Computed values

## MoF<sub>5</sub>* dissociation into MoF<sub>4</sub>* and F* on Si-terminated Mo<sub>3</sub>Si(110) with 7.4 preadsorbed Cl atoms per nm², A = 1.35 nm²
harmonic transition-state theory on optB88-vdW//rev-vdW-DF2 results
remark: the same calculation in rev-vdW-DF2 missed its lab check on clean surfaces' barriers; the saddle has no imaginary mode on a rigid slab; the layer rearranges into a higher form than its reference, and a lower one may exist; any barrier to entering the layer is left out; may be too fast, as any rise to the separated fragments isn't counted
log10 of the unblocked reaction probability per gas-surface encounter at 300 °C (no blocking by the layer): -2.3

## molybdenum disilicide (MoSi<sub>2</sub>) [I4/mmm], one F atom captured by the Mo monovacancy, F neighboring 1 Si, incl. Mo vacancy formation, μ_F from F<sub>2</sub>(g), μ_Mo from pure Mo
PBEsol on rescaled r2SCAN geometries results
remark: not checked against measurements; vacancy energies converge slowly with the cell's size in this crystal
E<sub>sol</sub> (no ZPE): 2.12 eV
solution energy with zero-point vibrational energy (ZPVE) evaluated at the r2SCAN level: 2.15 eV

## clean ZnS(110) in the B3 (zinc-blende) structure, etch step F2(g) → F (on 1 S) + F (on 1 Zn) (F2 breaking its F-F bond), cell area 1.22 nm²
r2SCAN+rVV10 results
remark: not checked against measurements; no saddle was found
energy barrier from the start of the reaction path: 0.00 eV

## ditantalum silicide (Ta<sub>2</sub>Si) [I4/mcm], unsupported Ø 0.45 nm nanowire with [100] axial orientation, made, Ta<sub>4</sub>Si<sub>2</sub> per period, 6 atoms in total
RPBE on rescaled r2SCAN geometries results
remark: not checked against measurements
excess energy with respect to bulk at 0 K: 2.233 eV/atom
(E − E<sub>bulk</sub>)/A at 0 K (A the nominal surface area): 2.44 J/m2

## In-doped anatase TiO<sub>2</sub> with 1 In on the Ti sublattice and 1 Li at interstitial sites per 16 f.u., most stable configuration found, stress-free, Pm symmetry
r2SCAN+rVV10 results
remark: not checked against measurements; functionals give different space groups
mean In–X distance (X = bonded atom): 2.101 angstrom
length of the shortest bond to any indium atom: 2.062 angstrom
effective CN of In atoms: 5.8
greatest distance of any In atom from its ideal site: 0.02 angstrom
mean Ti–X distance (X = bonded atom): 1.948 angstrom
length of the shortest bond to any titanium atom: 1.864 angstrom

## amorphous indium gallium oxide with an atomic In:Ga ratio of 1:5, O atom (bonded to 2 In and 1 Ga; 3.12 Å from the defect) at an O vacancy (charge 0; the missing O was bonded to 1 In and 2 Ga; nearest metals Ga at 1.5 Å, Ga at 1.7 Å, In at 2.2 Å, Ga at 3.5 Å and Ga at 3.6 Å)
r2SCAN results
remark: not checked against measurements; a learned potential made the glass; with the core hole its sign may differ
O 1s binding energy shift in the initial-state approximation, relative to the O mean in the pristine film: -0.93 eV
initial-state O 1s core-level binding energy shift relative to the same atom in the defect-free structure: -0.04 eV

## 6-cation-layer unsupported (101) slab of anatase TiO<sub>2</sub> (space group I41/amd), unpassivated slab, 2×1 in-plane supercell, 1 Ce in place of Ti per 39 Å², dopants in the second cation plane
r2SCAN+rVV10 results
remark: not checked against measurements
solution energy (taking up fluorite CeO2 and giving off rutile TiO2): 2.028 eV per Ce
doping-induced change in the vacuum level difference (dopant-side surface minus opposite surface): 0.00 eV

## aqueous [Ca(C6H4O2)(OH)(H2O)4]⁻, capped octahedral, singlet, ligand bound by 2 phenolic O; ligand, in any protonation state: catecholate
B3LYP-D4/C-PCM with 12 explicit outer waters results
⟨r(Ca–O_phenolic)⟩: 2.391 angstrom
average Ca–OH bond length: 2.361 angstrom
average calcium–water bond length: 2.495 angstrom
count of donated hydrogen bonds to outer-sphere water: 8
number of hydrogen bonds donated to the solute by outer-shell water molecules: 7

## zinc-blende boron nitride, Mg<sub>B</sub>-V<sub>N</sub>, charge +1, spin 1/2, about C3v symmetry, nucleus: B with 4 N at 1.54 to 1.61 Å, 2.36 Å from the atom with the most spin, mean of 3 alike
r2SCAN on HSE06 geometries results
remark: in a test radical the isotropic part was over 25% off the all-electron value
¹¹B Fermi contact term A<sub>iso</sub>: 3.91 MHz
b(¹¹B) (A∥ = a + 2b): 0.88 MHz

## InGaZnO4 [P2/m], Li on Zn's site next to N on O's site, with its cations ordered, on the O site with 2 Ga + 2 Zn neighbours at a mean 1.99 Å, net spin 1 μB at charge +3 and 2 μB at charge +2, in a metastable form at charge +2
r2SCAN results
remark: one charge is never the lowest (negative U); from an extrapolated curve; such values missed their lab check
relaxation energy in charge state +2, from the equilibrium geometry of charge state +3: 0.97 eV
Huang–Rhys S of the final charge state +2 after a vertical transition at the geometry of charge state +3: 35

## In<sub>2</sub>O<sub>3</sub> in the amorphous phase, O atom (bonded to 3 In; 3.76 Å from the defect) at interstitial H (charge -1; as H on metal; nearest metals In at 1.9 Å, In at 2.1 Å, In at 2.9 Å, In at 3.3 Å and In at 3.4 Å)
r2SCAN results
remark: not checked against measurements; a learned potential made the glass; usually not the lowest form at this charge; without the cell's charged background, about 0.2 eV higher per unit of positive charge; with the core hole its sign may differ
O 1s binding energy shift in the initial-state approximation, relative to the O mean in the pristine film: -0.08 eV
initial-state O 1s core-level binding energy shift relative to the same atom in the defect-free structure: 0.14 eV

## Ge(100)-(2×1), with one SH and one H on each dimer, and every SH on the same side of the row, band of the Ge-S stretch of SH bonded to Ge (2 modes per cell) at the reacting site before the step S-H* + MoO2Cl2 → S-MoO2Cl* + HCl, 1.3 nm² cell
PBEsol results
intensity-weighted mean harmonic frequency: 371 cm^-1

## Cl-transfer step from adsorbed Al(CH<sub>3</sub>)Cl<sub>2</sub> to the Rh(100) surface, Al(CH<sub>3</sub>)Cl<sub>2</sub>* → Al(CH<sub>3</sub>)Cl* + Cl*
rev-vdW-DF2 results
remark: this method missed its lab check
activation energy from the adsorbed reactant: 0.09 eV
apparent activation energy relative to the gas-phase reactant: -2.25 eV

## amorphous HfO<sub>2</sub> with 6.7 OH groups/nm², N atom (in C7H12HfNO; bonded to 2 C and Hf) of the adsorbed product of the step O-Hf(C5H5)(NMe2)2* + H2O → O-Hf(C5H5)(NMe2)(OH)* + HNMe2 (earlier: HfCp(NMe2)3 binds at O-H and loses NMe2 as HNMe2), adsorbed at an areal density of 0.84/nm²
PBEsol ΔSCF on r2SCAN+rVV10 geometries results
remark: its lab check passed, but had no case like this; one small patch, and a learned potential made the glass; the product may have lower forms
BE(N 1s) relative to E<sub>vac</sub> of the surface prior to adsorption (single-line experimental calibration): 402.18 eV

## copper(I) oxide (Cu<sub>2</sub>O) [Pn-3m], Cl<sub>O</sub>-V<sub>Cu</sub>, defect charge of 0
r2SCAN results
average net Bader charge of 3 copper atoms at a distance of 4.6 Å from the defect centre: 0.55 e

## H<sub>3</sub>PO<sub>4</sub>-assisted hydrolysis of the Si–O bond in Si(CH<sub>3</sub>)<sub>2</sub>F-OSiH<sub>3</sub> (a low-k organosilicate cluster model) in aqueous solution, 3 additional explicit water molecules, 1 M etchant, associative mechanism
PBE0-D3(BJ)/SMD//B3LYP-D4 results
remark: this method missed its lab check
ΔG of the reactant complex vs. separated reactants (25 °C): 25.5 kJ mol⁻¹
Gibbs free energy of the first transition state (Si-O bond formation) relative to the separated reactants at 25 °C: 69.1 kJ mol⁻¹
ΔG of the adduct intermediate with respect to the separate reactants at 25 °C: 65.3 kJ mol⁻¹
Gibbs energy change from the separated reactants to transition state 2 (Si–O bond scission accompanied by 2 hydrogen transfers) at 25 °C: 86.0 kJ mol⁻¹
free energy of the product complex with respect to the isolated reactants at 25 °C: 31.0 kJ mol⁻¹

## α-cristobalite SiO<sub>2</sub>(101) surface with 4.9 single silanol groups/nm², reaction O-AlMe(OiPr)* + H2O → O-AlMe(OH)* + iPrOH (co-reactant's ligand exchange; following O-H* + AlMe2(OiPr) → O-AlMe(OiPr)* + CH4; the grafted Al is bonded to one O and one OH of the surface), simulation cell of area 1.63 nm²
HSE06-D3(BJ)//r2SCAN+rVV10 with a ωB97M-V cluster correction results
remark: not checked against measurements; includes a rearrangement of the surface
E<sub>ads</sub> before reaction (negative = bound): -0.97 eV

## the aqueous cleavage of the Sn-O bond of Sn(OH)3-OSn(OH)3 (a cluster model of SnO2) by HF2⁻, 6 further explicit waters, etchant at 1 mol/L, a path on which the metal first binds the new group
ωB97M-V/SMD//B3LYP-D4 results
remark: this method missed its lab check; includes the metal's uptake of water; the metal may hold too few waters; forms with a further bridge, which can be much lower, were left out
Gibbs energy ΔG at 25 °C of the third intermediate referenced to the separated reactants (uncleaved bond, new ligand other than water at the metal centre): -109.5 kJ mol⁻¹
free energy of the product complex with respect to the isolated reactants at 25 °C: -147.2 kJ mol⁻¹

## the reaction Al(dmap)Cl* → AlCl* + dmap* on Al/Cu-terminated η2-CuAl(001) (axes b < c < a), dmap: 1-dimethylamino-2-propoxide
harmonic transition-state theory on optB88-vdW//rev-vdW-DF2 results
remark: the same calculation in rev-vdW-DF2 missed its lab check on barriers; DFT didn't follow the whole path
log10(k<sub>f</sub>/s⁻¹) at 200 °C: -0.7
log10(k<sub>f</sub>/s⁻¹) at 300 °C: 1.7
log10(k<sub>f</sub>/s⁻¹) at 400 °C: 3.4
log10 of the site-normalized backward rate constant in s⁻¹ at unit coverages, 300 °C: 5.9

## amorphous Ga2O3, Ga atom (bonded to 5 O at 1.87 to 2.04 Å), defect-free, quenched sample 8
HSE06 on r2SCAN geometries results
remark: such values missed their lab check; a learned potential made the glass; the sign means little, as η is near 1
⁷¹Ga quadrupolar coupling constant C_Q: 8.5 MHz

## β-Si3N4(0001) with 6.0 NH2 and 6.0 NH per nm², band of the symmetric N-H stretch of NH2 bonded to Hf (the higher in wavenumber of 2 such; one mode per cell) at the reacting site before the step N-HfCl(NH2)2* + NH3 → N-Hf(NH2)3* + HCl (earlier: HfCl4 binds at N-H and loses Cl as HCl, then NH3 replaces the grafted group's Cl with NH2, releasing HCl (twice)), 1.5 nm² cell
r2SCAN+rVV10 results
remark: such values missed their lab check in r2SCAN+rVV10
harmonic wavenumber: 3490 cm^-1
0→1 transition wavenumber (Morse oscillator estimate): 3331 cm^-1
harmonic vibrational frequency upon H-to-D isotopic substitution: 2524 cm^-1

## Mg-for-Mo substitution in amorphous Mo<sub>2</sub>C, arithmetic mean over sites
r2SCAN results
remark: not checked against measurements; a learned potential made the glass; only 2 sites gave a value; sites were chosen for an easy hop of the host's atom
E<sub>b</sub>(solute–V_Mo), neighbouring pair, positive for attraction: 0.49 eV
migration barrier into a neighboring Mo vacancy: 0.24 eV
relative activation energy for vacancy hopping vs Mo (barrier difference less binding): -1.41 eV

## reaction Ti(CH3)2Cp2(g) + 12 H2(g) + 2 SiH4(g) → TiSi2(s) + 12 CH4(g)
CCSD(T) with measured sublimation enthalpies and rev-vdW-DF2's formation energy of the solid results
enthalpy change of the reaction at 298 K: -12.12 eV

## In<sub>2</sub>O<sub>3</sub> (Ia-3) doped with molybdenum to 9.5×10²⁰ cm⁻³ (3.12% of the indium sites), neutral dopants periodically arranged on sites of symmetry -3 with 6-fold oxygen coordination, undoped lattice constants from r2SCAN, SOC omitted
TASK on r2SCAN geometries results
remark: the same calculation in HSE06 missed its lab check; another form is close in energy, and other methods may prefer it; other states lie between the host-like edges
theoretical E<sub>g</sub>(doped) − E<sub>g</sub>(undoped), taken between host-like band edges: 0.122 eV